MACE-MPA-0 (machine-learned potential) predicts that tetragonal AuLuP<sub>2</sub> (P4/nmm) (remark: without LO-TO splitting) has a highest zone-center phonon of 261 cm⁻¹.

LDA predicts that cubic GaNiIrMg (F-43m) (remark: without LO-TO splitting) has a highest zone-center phonon of 345 cm⁻¹.

PBEsol gives tetragonal CoRu<sub>6</sub>Si<sub>7</sub> (P4/mmm) (remark: without LO-TO splitting) a highest zone-center phonon of 478 cm⁻¹.

r2SCAN predicts that half-Heusler BiNiY (-2% biaxial strain in the (001) plane) (remark: without LO-TO splitting) has a highest zone-center phonon of 194 cm⁻¹.

SevenNet-0 (machine-learned potential) gives tetragonal NiFe<sub>4</sub>Ti<sub>5</sub> (P4/mmm) (remark: without LO-TO splitting) a highest zone-center phonon of 293 cm⁻¹.

HSE06 predicts that monoclinic Bi<sub>4</sub>P<sub>3</sub>Se (Pm) (remark: doubtful: it relaxed to a cell whose proportions differ from the given one's by over 8%; without LO-TO splitting) has a highest zone-center phonon of 278 cm⁻¹.

PBEsol gives orthorhombic GaMn<sub>2</sub>WB<sub>4</sub> (Pmmm) (remark: without LO-TO splitting) a highest zone-center phonon of 895 cm⁻¹.

PET-OMat-S (machine-learned potential) gives tetragonal Sn<sub>5</sub>AgCo<sub>4</sub> (P4/mmm) (remark: without LO-TO splitting) a highest zone-center phonon of 183 cm⁻¹.